Computed values

When monoclinic Na3PaTi2Te6 in C2/m is calculated with r2SCAN+rVV10, the Pa 6d projected DOS at the Fermi level (states/eV per Pa atom) is 0.025, the Pa 5f projected DOS at the Fermi level (states/eV per Pa atom) is 0.49, the Ti 3d projected DOS at the Fermi level (states/eV per Ti atom) is 0.34, the Te 5s projected DOS at the Fermi level (states/eV per Te atom) is 0.001 and the Te 5p projected DOS at the Fermi level (states/eV per Te atom) is 0.016.

When orthorhombic Sc6IrPt5 in Cmmm is calculated with r2SCAN, the Sc 3d projected DOS at the Fermi level (states/eV per Sc atom) is 0.43, the Ir 5d projected DOS at the Fermi level (states/eV per Ir atom) is 0.43 and the Pt 5d projected DOS at the Fermi level (states/eV per Pt atom) is 0.26.

We ran r2SCAN on tetragonal Zr5MnRu4 in P4/mmm and found that its Zr 4d projected DOS at the Fermi level (states/eV per Zr atom) is 0.42, its Mn 3d projected DOS at the Fermi level (states/eV per Mn atom) is 0.90 and its Ru 4d projected DOS at the Fermi level (states/eV per Ru atom) is 0.27.

We ran r2SCAN on trigonal TaMo2 in P-3m1 and found that its Ta 5d projected DOS at the Fermi level (states/eV per Ta atom) is 0.30 and its Mo 4d projected DOS at the Fermi level (states/eV per Mo atom) is 0.42.

When orthorhombic Y3Mg4Rh4 in Immm is calculated with r2SCAN, the Y 4d projected DOS at the Fermi level (states/eV per Y atom) is 0.48 and the Rh 4d projected DOS at the Fermi level (states/eV per Rh atom) is 0.25.

We ran r2SCAN on hexagonal SmCuSn in P63/mmc and found that its Sm 5d projected DOS at the Fermi level (states/eV per Sm atom) is 0.51, its Cu 3d projected DOS at the Fermi level (states/eV per Cu atom) is 0.072, its Sn 5s projected DOS at the Fermi level (states/eV per Sn atom) is 0.005 and its Sn 5p projected DOS at the Fermi level (states/eV per Sn atom) is 0.13.

When tetragonal Ca2Ir3ZnSi4 in P-4m2 is calculated with r2SCAN, the Ca 3d projected DOS at the Fermi level (states/eV per Ca atom) is 0.42, the Ir 5d projected DOS at the Fermi level (states/eV per Ir atom) is 0.56, the Zn 3d projected DOS at the Fermi level (states/eV per Zn atom) is 0.021 and the Si 3p projected DOS at the Fermi level (states/eV per Si atom) is 0.44.

We ran r2SCAN on tetragonal Ba2PdAu7 in P-4m2 and found that its Ba 5d projected DOS at the Fermi level (states/eV per Ba atom) is 0.18, its Pd 4d projected DOS at the Fermi level (states/eV per Pd atom) is 0.21 and its Au 5d projected DOS at the Fermi level (states/eV per Au atom) is 0.050.

We ran r2SCAN on tetragonal Ti4PdAu in P4/mmm and found that its Ti 3d projected DOS at the Fermi level (states/eV per Ti atom) is 0.62, its Pd 4d projected DOS at the Fermi level (states/eV per Pd atom) is 0.25 and its Au 5d projected DOS at the Fermi level (states/eV per Au atom) is 0.10.

We ran r2SCAN on orthorhombic HfPd2Pt5 in Fmmm and found that its Hf 5d projected DOS at the Fermi level (states/eV per Hf atom) is 0.35, its Pd 4d projected DOS at the Fermi level (states/eV per Pd atom) is 0.65 and its Pt 5d projected DOS at the Fermi level (states/eV per Pt atom) is 0.91.

We ran r2SCAN on tetragonal Ta3Nb4W in P4/mmm and found that its Ta 5d projected DOS at the Fermi level (states/eV per Ta atom) is 1.06, its Nb 4d projected DOS at the Fermi level (states/eV per Nb atom) is 1.00 and its W 5d projected DOS at the Fermi level (states/eV per W atom) is 0.72.

We ran r2SCAN on cubic Cr3Ga in Pm-3n and found that its Cr 3d projected DOS at the Fermi level (states/eV per Cr atom) is 0.38, its Ga 4s projected DOS at the Fermi level (states/eV per Ga atom) is 0.038 and its Ga 4p projected DOS at the Fermi level (states/eV per Ga atom) is 0.27.

When monoclinic Ag2SeS in Cm is calculated with r2SCAN, the Ag 4d projected DOS at the Fermi level (states/eV per Ag atom) is 0.14, the Se 4p projected DOS at the Fermi level (states/eV per Se atom) is 0.48 and the S 3p projected DOS at the Fermi level (states/eV per S atom) is 0.37.

We ran r2SCAN on orthorhombic Nb3Mo2Rh in Cmmm and found that its Nb 4d projected DOS at the Fermi level (states/eV per Nb atom) is 0.45, its Mo 4d projected DOS at the Fermi level (states/eV per Mo atom) is 0.44 and its Rh 4d projected DOS at the Fermi level (states/eV per Rh atom) is 0.66.

When monoclinic Hf5MoN6 in C2/m is calculated with r2SCAN, the Hf 5d projected DOS at the Fermi level (states/eV per Hf atom) is 0.56, the Mo 4d projected DOS at the Fermi level (states/eV per Mo atom) is 0.70 and the N 2p projected DOS at the Fermi level (states/eV per N atom) is 0.12.

We ran r2SCAN on orthorhombic Hf3Mn2Ga6 in Pmmn and found that its Hf 5d projected DOS at the Fermi level (states/eV per Hf atom) is 0.77, its Mn 3d projected DOS at the Fermi level (states/eV per Mn atom) is 0.81, its Ga 4s projected DOS at the Fermi level (states/eV per Ga atom) is 0.021 and its Ga 4p projected DOS at the Fermi level (states/eV per Ga atom) is 0.19.